DFT results

[r2SCAN0] orthorhombic magnesium metasilicate in Pbcn, no. 60: formation energy from the elements = -3.1 eV atom⁻¹; vs expt.: formation enthalpy = -3086.2 kJ/mol for Mg2Si2O6 (protoenstatite, 298 K)
[r2SCANh] BLaO5Si stillwellite in P3_1, no. 144: formation energy from the elements = -3.3 eV atom⁻¹